transition-state theory on rev-vdW-DF2//r²SCAN+rVV10 run on a-SiO2 (4.1 OH/nm²), reaction Ru(chd)(CO)3 → Ru(chd)(CO)2* + CO (Ru(chd)(CO)3 = tricarbonyl(1,3-cyclohexadiene)ruthenium) at a full inhibitor layer of butylphosphonic acid (bound by BuPO3H2 + OH* → PC4H10O3* + H2O; 3.4 per nm²), at a gas pressure of 10 Pa, in a 1.45 nm² simulation cell (remark: not checked against measurements; from a constrained structure, not a true saddle; one patch of a glass that a learned potential made; the slab has a lower form; with estimated vibrations) finished: log10(k/s⁻¹) from the adsorbed state at 250 °C = -27.0
r²SCAN run on amorphous InGaZnO4 (cooled at 270 K/ps), Zn atom (with a share of the trapped electrons; neighbours O at 1.91, 1.94 and 2.07 Å; nearest metal In at 2.66 Å; 1.99 Å from the defect) at an O vacancy holding one H (charge -1; as H on metal; the missing O was bonded to 1 In and 3 Zn; nearest metals In at 1.6 Å, In at 1.8 Å, Zn at 2.0 Å, Zn at 3.6 Å and In at 3.9 Å) (remark: a learned potential made the glass; metals trap two of the electrons, and in HSE06 such forms are almost never as stable as charge +1; includes a lasting rearrangement of the glass) finished: gain ΔNs in sphere-integrated s-state occupation, referenced to the same atom in the defect-free system = 0.04